Calculated properties

The reaction Si3H8 → SiH(SiH3)2* + H* (opening one of the surface's Si-Si bonds) on Si(110) slab with one H adsorbed on each Si atom of the top layer (1.25 nm² supercell, gas pressure 10 Pa) was studied in transition-state theory on optB88-vdW//r2SCAN+rVV10 (remark: r2SCAN+rVV10 missed its lab check on sticking probabilities; the product can fall back, so it assumes a further step that takes 1 s; with estimated vibrations), where its log10(net TOF / s⁻¹) at 150 °C, without competing reactions equals -24.8, its log10(net TOF / s⁻¹) at 250 °C, without competing reactions equals -20.2, its log10(net TOF / s⁻¹) at 350 °C, without competing reactions equals -18.3 and its log10(net TOF / s⁻¹) at 450 °C, without competing reactions equals -17.6.
Within transition-state theory on optB88-vdW//r2SCAN+rVV10, the reaction O-[C3H9Si]* + MoCl5 → O-MoCl4* + [C3H9Si]Cl at a full inhibitor layer of (dimethylamino)trimethylsilane (bound by SiMe3(NMe2) + H* → SiC3H9* + C2H7N; 2.5 per nm²), less one molecule per cell, on alpha-cristobalite SiO₂(101) with 4.9 surface hydroxyls per nm² present as single silanols (1.63 nm² supercell, gas pressure 10 Pa) (remark: not checked against measurements; an unconfirmed saddle; with estimated vibrations) is found to have a log10(net TOF / s⁻¹) at 250 °C, without competing reactions of -19.0, a log10(net TOF / s⁻¹) at 400 °C, without competing reactions of -15.2 and a log10(net TOF / s⁻¹) at 550 °C, without competing reactions of -12.8.
Within rev-vdW-DF2//r2SCAN+rVV10, the reaction O-H* + MoO2Cl2 → O-MoO2Cl* + HCl at a full inhibitor layer of butylsilane (bound by SiH3(nBu) + H* → SiC4H11* + H2; 2.7 per nm²), less one molecule per cell, on amorphous Al2O3 with 7.2 OH per nm² (1.11 nm² cell) (remark: not checked against measurements; a higher saddle may lie on the way; an unconfirmed saddle; one patch of a glass that a learned potential made; the slab has a lower form) is found to have an apparent barrier (transition state vs. separated reactants) of -0.17 eV and a reaction barrier from the adsorbed state of 0.40 eV.
The reaction Hf(MeCp)2Me2 → Hf(MeCp)Me2* + MeCp* (Hf(MeCp)2Me2 = dimethylbis(methylcyclopentadienyl)hafnium) at a full inhibitor layer of butanethiol (bound by BuSH → C4H9S* + ½ H2; 6.1 per nm²), less one molecule per cell, on W (110), bare (1.48 nm² supercell, gas pressure 10 Pa) was studied in transition-state theory on r2SCAN+rVV10 (remark: not checked against measurements; from a constrained structure, not a true saddle; the final products' energy is unknown; the inhibitors move aside, over an unknown barrier; the reference layer relaxed to a lower form; with estimated vibrations), where its log10(net TOF / s⁻¹) at 150 °C, without competing reactions equals -68.9, its log10(net TOF / s⁻¹) at 250 °C, without competing reactions equals -56.3 and its log10(net TOF / s⁻¹) at 350 °C, without competing reactions equals -47.8.
The reaction C6H11O* + H2O → C6H12O + OH* at a full inhibitor layer of 3-hexyne (bound by hexyne + H* → C6H11*; 2.8 per nm²) on native cobalt oxide, modelled as wurtzite CoO(0001) with 5.7 bridging OH/nm² (cell footprint 1.40 nm²) was studied in r2SCAN+rVV10, where its final-state (FS) bond length of the new O–Co bond equals 1.99 Å.
The reaction O-H* + MoF6 → O-MoF5* + HF (with that O pulled off the surface) on hydroxylated m-HfO₂(1̄11) (2.3 terminal OH/nm², 2.3 bridging OH/nm²) (cell footprint 1.31 nm²) was studied in ωB97M-V//r2SCAN+rVV10 (remark: r2SCAN+rVV10 missed its lab check on barriers; a lower path may exist), where its apparent barrier (transition state vs. separated reactants) equals -1.89 eV.
Bis(ethylcyclopentadienyl)ruthenium adsorbed on a full inhibitor layer of aniline (bound by aniline → C6H6N* + ½ H2; 4.0 per nm²) on (0001) face of ruthenium with atomic oxygen adsorbed in one of every four hcp hollows (2×2 periodicity) (1.76 nm² supercell, gas pressure 10 Pa) was studied in transition-state theory on optB88-vdW//r2SCAN+rVV10 (remark: not checked against measurements; with estimated vibrations), where its log10 θ_eq of the intact molecule at 250 °C, neglecting reactions equals -7.0.
Within transition-state theory on rev-vdW-DF2//r2SCAN+rVV10, bis(cyclopentadienyl)nickel adsorbed on a full inhibitor layer of butanethiol (bound by BuSH → C4H9S* + ½ H2; 5.6 per nm²), less one molecule per cell, on bare TiN(100) (1.78 nm² cell, gas at 10 Pa) (remark: not checked against measurements; the reference layer relaxed to a lower form; with estimated vibrations) is found to have a log10 θ_eq of the intact molecule at 250 °C, neglecting reactions of -9.6.
The reaction Ru(tmm)(CO)3 → Ru(tmm)(CO)2* + CO* (Ru(tmm)(CO)3 = tricarbonyl(trimethylenemethane)ruthenium) at a full inhibitor layer of butanoic acid (bound by nPrCOOH → C4H7O2* + ½ H2; 6.1 per nm²), less one molecule per cell, on Cu (111), bare (1.48 nm² supercell, gas pressure 10 Pa) was studied in transition-state theory on rev-vdW-DF2//r2SCAN+rVV10 (remark: not checked against measurements; an unconfirmed saddle; the inhibitors move aside, over an unknown barrier; with estimated vibrations), where its base-10 logarithm of the unimolecular rate constant from the adsorbed state in s⁻¹ at 250 °C equals -11.1.
Bis(cyclopentadienyl)ruthenium adsorbed on (0001)-oriented 4H-SiC whose topmost Si atoms each carry one OH (0.98 nm² supercell, gas pressure 10 Pa) was studied in transition-state theory on r2SCAN+rVV10 (remark: not checked against measurements; on the hexagonally stacked one of this polytype's two terraces), where its log10 θ_eq of the intact molecule at 250 °C, neglecting reactions equals -7.7.
The reaction [C8H18O3P]* + Mo(CO)6 → [C8H18O3P]Mo(CO)5* + CO at a full inhibitor layer of octylphosphonic acid (bound by OctPO3H2 + NH2* → PC8H18O3* + NH3; 4.3 per nm²), less one molecule per cell, on amorphous Si₃N₄ surface with 4.3 NH₂ nm⁻² and 4.3 NH nm⁻² (cell footprint 1.16 nm²) was studied in rev-vdW-DF2//r2SCAN+rVV10 (remark: not checked against measurements; its edge-sharing tetrahedra may be unusually reactive; one patch of a glass that a learned potential made; the reference layer relaxed to a lower form; the slab has a lower form), where its apparent barrier (transition state vs. separated reactants) equals 1.66 eV, its reaction barrier from the adsorbed state equals 2.09 eV, its reaction energy to the adsorbed products, relative to the separated reactants equals 0.85 eV and its overall energy change of reaction from isolated reactants to isolated products equals 0.86 eV.
Within transition-state theory on ωB97M-V//r2SCAN+rVV10, the reaction Ru(tmm)(CO)3 → RuC7H6O3* (in which the surface's O-H bond parts; Ru(tmm)(CO)3 = tricarbonyl(trimethylenemethane)ruthenium) at a full inhibitor layer of aniline (bound by aniline + OH* → C6H6N* + H2O; 3.3 per nm²), less one molecule per cell, on hydroxylated hexagonal La₂O₃(0001) (10.0 OH/nm²) (1.20 nm² supercell, gas pressure 10 Pa) (remark: not checked against measurements; other bonds change too; the slab has a lower form; the surface has many forms, and lower ones may exist; with estimated vibrations) is found to have a log10 of the backward rate constant (s⁻¹) at 250 °C of 5.6.